Simulation summary

Formula; Symmetry; Theory; Result
BaHfP2; P4/nmm; GGA-PBEsol; V/N 27.3 Å^3/atom
Zr3IrCoNiAl3; P-6; BLYP; average DOS within approximately ±0.2 eV of the Fermi level 0.527 states/eV per atom
YCuO3; R-3c; r2SCAN+SOC; average DOS within approximately ±0.2 eV of the Fermi level 0.226 states/eV per atom
NaIn2I3; Immm; LAK; E_form -1.06 eV per atom